Within r2SCAN meta-GGA, CHf₂Sb in No. 194 is found to have a mass density of 11.75 g/cc, a formation energy with respect to competing phases of 25 meV/atom, a crystal binding energy relative to isolated atoms of 6.55 eV per atom and an electronic DOS g(E_F) of 0.43 per eV per atom.
Within r2SCAN+rVV10, O₆PdTeZn in No. 163 is found to have a mass density of 6.62 g/cc, a formation energy with respect to competing phases of -7 meV/atom and a crystal binding energy relative to isolated atoms of 3.92 eV per atom.
In experiments on LaTe3 (Cmcm), the density is 6.88 g/cm³ (orthorhombic (pseudotetragonal)). LaTe3 in Cmcm was studied in optB86b-vdW, where its mass density equals 6.76 g/cc, its formation energy with respect to competing phases equals -11 meV/atom and its electronic DOS g(E_F) equals 0.24 per eV per atom.
Within r2SCAN meta-GGA, AlNiS₇Sc₃ in No. 173 is found to have a mass density of 3.06 g/cc, a formation energy with respect to competing phases of 40 meV/atom and a crystal binding energy relative to isolated atoms of 5.09 eV per atom.
B20-type manganese monogermanide was studied in r2SCAN meta-GGA, where its mass density equals 7.38 g/cc, its formation energy with respect to competing phases equals 88 meV/atom, its crystal binding energy relative to isolated atoms equals 3.62 eV per atom and its electronic DOS g(E_F) equals 0.42 per eV per atom.
Within r2SCAN meta-GGA, Cu₃La₃Ni₂ in No. 189 is found to have a mass density of 6.90 g/cc, a formation energy with respect to competing phases of 57 meV/atom, a crystal binding energy relative to isolated atoms of 4.27 eV per atom and an electronic DOS g(E_F) of 0.72 per eV per atom.
GdLa₂O₃ in No. 164 was studied in r2SCAN meta-GGA, where its mass density equals 8.25 g/cc, its formation energy with respect to competing phases equals 41 meV/atom, its crystal binding energy relative to isolated atoms equals 6.44 eV per atom and its electronic DOS g(E_F) equals 0.48 per eV per atom.
C₂OTi₄ in No. 12 was studied in r2SCAN meta-GGA, where its mass density equals 4.85 g/cc, its formation energy with respect to competing phases equals 87 meV/atom, its crystal binding energy relative to isolated atoms equals 6.66 eV per atom and its electronic DOS g(E_F) equals 0.41 per eV per atom.
O₃SZn₄ in No. 31 was studied in r2SCAN meta-GGA, where its mass density equals 5.27 g/cc, its formation energy with respect to competing phases equals 44 meV/atom and its crystal binding energy relative to isolated atoms equals 3.58 eV per atom.
Within r2SCAN meta-GGA, IrN₃Sr₃ in No. 176 is found to have a mass density of 6.08 g/cc, a formation energy with respect to competing phases of 40 meV/atom, a crystal binding energy relative to isolated atoms of 4.50 eV per atom and an electronic DOS g(E_F) of 0.47 per eV per atom.
Within r2SCAN meta-GGA, inverse Heusler Mn₂RuSi in No. 216 is found to have a mass density of 8.14 g/cc, a formation energy with respect to competing phases of 52 meV/atom, a crystal binding energy relative to isolated atoms of 4.72 eV per atom and an electronic DOS g(E_F) of 0.37 per eV per atom.
Within r2SCAN meta-GGA, NiPdSi2 in P21/m is found to have a mass density of 6.86 g/cc, a formation energy with respect to competing phases of 38 meV/atom, a crystal binding energy relative to isolated atoms of 4.99 eV per atom and an electronic DOS g(E_F) of 0.32 per eV per atom.